Compound  Space group  Case  Functional  Remark  Result
amorphous SiO2 with 4.1 F per nm²  -  reaction F* + SiMe3(NMe2) → NMe2* + SiMe3F (SiMe3(NMe2) = (dimethylamino)trimethylsilane), 1.45 nm² cell  r2SCAN+rVV10  one patch of a glass that a learned potential made; the slab has a lower form  length of the new N-Si bond in the product 1.67 Å
hydrogenation of the surface acac ligand to Hacac* by NH3*, leaving NH2*, on Ir(211)  -  Hacac: acetylacetone (enol), acac: acetylacetonate  r2SCAN+rVV10//rev-vdW-DF2  not checked against measurements  reaction energy (each species adsorbed separately) -0.05 eV
amorphous In-Ga-Zn-O (In:Ga:Zn = 4:1:1)  -  O atom (bonded to 2 In, 1 Ga and 1 Zn; 3.49 Å from the defect) at an O vacancy (charge +2; the missing O was bonded to 3 In and 1 Zn; nearest metals In at 2.3 Å, In at 2.4 Å, In at 2.4 Å, Zn at 2.7 Å and Ga at 3.6 Å)  r²SCAN  such values missed their lab check; a learned potential made the glass; includes a lasting rearrangement of the glass  quadrupole coupling C_Q of ¹⁷O -1.29 MHz; field-gradient asymmetry η 0.89
polar orthorhombic (Pca21) HfO2 with Gd on 12.5% of the cation sites and compensating vacancies on 3.12% of the O sites  -  (001) film, in-plane biaxial strain -2%, a single quasi-random Hf28Gd4O62 configuration  r2SCAN+rVV10  -  mean Bader charge of Gd 2.20 e; mean Bader charge of Hf 2.72 e; mean Bader charge of O -1.37 e
loss of the CH3C(CH)CHC(CH2)CH3 ligand from Ru(CH3C(CH)CHC(CH2)CH3)* to the Ru(0001) surface, leaving Ru*  -  -  harmonic transition-state theory on RPBE//rev-vdW-DF2  -  log10 of the forward rate constant in s⁻¹ (200 °C) 4.9; log10 of the forward rate constant in s⁻¹ (300 °C) 6.1; log10 of the forward rate constant in s⁻¹ (400 °C) 7.1; log10 of the backward rate constant in s⁻¹ (300 °C, per site at unit coverages) 4.8
zinc-blende BP  F-43m  interstitial Si, charge +2  r2SCAN + T-matrix  not checked against measurements  resonant phonon-scattering frequency 5.8 THz
dissociation of adsorbed WF4 into adsorbed WF3 and F on W(110)  -  -  optB88-vdW//rev-vdW-DF2  this method puts whole depositions too far uphill  reaction energy (each species adsorbed separately) -0.24 eV
sapphire (Al2O3)  -  C substituting for O adjacent to a vacancy on the O sublattice, charge +2, atom: Al with 4 O at 1.80 to 2.09 Å and 1 C at 1.96 Å, 2.0 Å from the defect  r2SCAN ΔSCF  such values missed their lab check, which had only other elements  core-level Al 2p binding-energy shift (relative to the perfect crystal) 0.13 eV; initial-state part of the Al 2p shift (relative to the perfect crystal) 0.38 eV; final-state (screening) part of the Al 2p shift (relative to the perfect crystal) -0.25 eV